DFT results

Q: What does PBEsol + dilute-defect thermodynamics with r²SCAN vibrations give for Rh on the Si site (RhSi) in RhSi (rhodium silicide) (Pnma, #62) (remark: not checked against measurements)?
A: The log10 of the equilibrium concentration per lattice site at 400 °C (stoichiometric crystal) is -20.8, the log10 of the equilibrium concentration per lattice site at 400 °C (0.2 at.% excess Rh) is -2.7 and the log10 of the equilibrium concentration per lattice site at 400 °C (0.2 at.% excess Si) is -38.7.